We ran MS-PBEl on the (101̄0) face of Ag₃GeSi₂Y₃ (P6̄2m) (6.0 Å slab) and found that its density of states N(E) averaged over approximately EF ± 0.2 eV is 0.382 states/eV per atom.
We ran WC on the (010) surface of Y2RhSi2 (C2/m) (4.2 Å film) and found that its density of states N(E) averaged over approximately EF ± 0.2 eV is 0.693 states/eV per atom.
When the (110) surface of L10 NiFe (P4/mmm) (7.0 Å film) is calculated with r²SCAN+rVV10, the density of states N(E) averaged over approximately EF ± 0.2 eV is 0.925 states/eV per atom, the DOS spin polarization near EF is -69.59 % and the maximum spin magnetic moment on a single atom is 3.132 μ_B.
When the (101̄0) face of In₆MgNiSr₂ (P3̄m1) (12.0 Å slab) is calculated with r2SCAN (remark: doubtful), the density of states N(E) averaged over approximately EF ± 0.2 eV is 0.529 states/eV per atom.
When the (101̄1) face of Au₄Zn (R3̄m) (7.5 Å slab) is calculated with r2SCAN, the density of states N(E) averaged over approximately EF ± 0.2 eV is 0.321 states/eV per atom.
When AuC₂GaTi₄ (P6̄m2) is calculated with HSE06, the density of states N(E) averaged over approximately EF ± 0.2 eV is 0.507 states/eV per atom.
We ran HSE06 on the (001) face of O₆Ta₂Ti (P4₂/mnm) (17.8 Å slab) and found that its density of states N(E) averaged over approximately EF ± 0.2 eV is 0.119 states/eV per atom, its DOS spin polarization near EF is 99.65 % and its maximum spin magnetic moment on a single atom is 0.800 μ_B.
When the (010) face of AsS₂Sn₆Te₃ (C2/m) (19.1 Å slab) is calculated with PBEsol, the density of states N(E) averaged over approximately EF ± 0.2 eV is 0.313 states/eV per atom.
When a nanosheet of Nb₂PdS₂Se₄ (C2/m) (layer count 1) is calculated with rVV10, the density of states N(E) averaged over approximately EF ± 0.2 eV is 0.183 states/eV per atom.
We ran HISS+SOC on the (100) surface of LaScP (I4/mmm) (8.3 Å film) and found that its density of states N(E) averaged over approximately EF ± 0.2 eV is 0.746 states/eV per atom.
When the (110) face of GePtRh (F4̄3m) (6.1 Å slab) is calculated with HSE06, the density of states N(E) averaged over approximately EF ± 0.2 eV is 0.522 states/eV per atom.
When the (100) face of CuNiO₂ (C2/m) (9.7 Å slab) is calculated with PBEsol, the density of states N(E) averaged over approximately EF ± 0.2 eV is 0.342 states/eV per atom, the DOS spin polarization near EF is 55.94 % and the maximum spin magnetic moment on a single atom is 1.150 μ_B.
We ran HSE06 on the (100) surface of CSi7 (C2/m) (7.5 Å film) and found that its density of states N(E) averaged over approximately EF ± 0.2 eV is 0.280 states/eV per atom.
We ran vdW-DF-C09 on the (110) surface of La3Ag2Al4 (C2/m) (8.5 Å film) and found that its density of states N(E) averaged over approximately EF ± 0.2 eV is 0.821 states/eV per atom.
When the (001) face of RhTi₂ (I4/mmm) (4.8 Å slab) is calculated with r2SCAN, the density of states N(E) averaged over approximately EF ± 0.2 eV is 1.512 states/eV per atom.
We ran HSE06 on the (110) face of NiRhZn₂ (Fm3̄m) (4.1 Å slab) and found that its density of states N(E) averaged over approximately EF ± 0.2 eV is 0.264 states/eV per atom.
We ran LDA on the (100) surface of RuZn3 (I4/mmm) (5.6 Å film) and found that its density of states N(E) averaged over approximately EF ± 0.2 eV is 0.844 states/eV per atom.
When the (11-20) surface of Sc4Pt3Ga (R-3m) (4.6 Å film) is calculated with HSE06, the density of states N(E) averaged over approximately EF ± 0.2 eV is 0.578 states/eV per atom.
We ran r²SCAN+D3(BJ)-ATM on the (101̄1) face of hcp Al (P6₃/mmc) (15.3 Å slab) and found that its density of states N(E) averaged over approximately EF ± 0.2 eV is 0.362 states/eV per atom.
We ran r2SCAN on BaBiIn₃ (I4mm) and found that its density of states N(E) averaged over approximately EF ± 0.2 eV is 0.378 states/eV per atom, its elastic stiffness constant C11 is 36.24 GPa, its elastic stiffness constant C12 is 38.10 GPa, its elastic stiffness constant C13 is 28.70 GPa, its elastic stiffness constant C33 is 48.93 GPa and its elastic stiffness constant C44 is -2.82 GPa.
When the (101̄0) face of BaGaPd₂ (P6₃/mmc) (3.8 Å slab) is calculated with mBEEF, the density of states N(E) averaged over approximately EF ± 0.2 eV is 0.557 states/eV per atom.
When a (110) slab of NbPd₂Pt₄ (about 11 Å thick, orientation given in the ordered crystal's axes, with nickel in place of the outermost palladium) is calculated with PBEsol, the density of states N(E) averaged over approximately EF ± 0.2 eV is 0.874 states/eV per atom.
When the (100) surface of Ni6SiS2 (I4mm) (5.2 Å film) is calculated with r2SCAN, the density of states N(E) averaged over approximately EF ± 0.2 eV is 0.833 states/eV per atom.
When CuPt₂Zn (R3̄m) is calculated with PBEsol, the density of states N(E) averaged over approximately EF ± 0.2 eV is 0.473 states/eV per atom, the average electron speed at the Fermi level is 7.092 10⁵ m/s, the Voigt–Reuss–Hill shear modulus is 71.57 GPa, the Hill-averaged Young's modulus is 193.1 GPa, the elastic stiffness constant C11 is 322.7 GPa and the elastic stiffness constant C12 is 144.3 GPa.
When CoPt2Cu (R-3m) is calculated with PBEsol, the density of states N(E) averaged over approximately EF ± 0.2 eV is 0.863 states/eV per atom, the average electron speed at the Fermi level is 4.251 10⁵ m/s, the DOS spin polarization near EF is -56.12 %, the Voigt–Reuss–Hill shear modulus is 100.7 GPa, the Hill-averaged Young's modulus is 265.0 GPa and the elastic stiffness constant C11 is 412.6 GPa.
We ran HSE06 on the (110) face of MgRhRuZr (F4̄3m) (8.9 Å slab) and found that its density of states N(E) averaged over approximately EF ± 0.2 eV is 0.460 states/eV per atom.
We ran r²SCAN+SOC on the (101) face of Hf₄Ru₅Y (P4/mmm) (12.7 Å slab) and found that its density of states N(E) averaged over approximately EF ± 0.2 eV is 0.338 states/eV per atom.
When the (100) face of Mo₆Ta (I4/mmm) (7.9 Å slab) is calculated with MS-PBEl, the density of states N(E) averaged over approximately EF ± 0.2 eV is 1.013 states/eV per atom.
When the (110) face of Au₃Ca₂Sr (P4/mmm) (10.3 Å slab) is calculated with r²SCAN+SOC, the density of states N(E) averaged over approximately EF ± 0.2 eV is 0.661 states/eV per atom.
We ran HISS on a (010) slab of Cu₅Pd₆Ta (~12 Å slab cut parallel to the {110} planes of the tetragonal parent structure) and found that its density of states N(E) averaged over approximately EF ± 0.2 eV is 0.232 states/eV per atom.
When a (110) film of TaNbSi (about 9 Å thick ({112} on the underlying tetragonal axes)) is calculated with AM05, the density of states N(E) averaged over approximately EF ± 0.2 eV is 0.741 states/eV per atom.
When the (001) face of V₂W₅ (C2/m) (13.7 Å slab) is calculated with r²SCAN+SOC, the density of states N(E) averaged over approximately EF ± 0.2 eV is 0.634 states/eV per atom.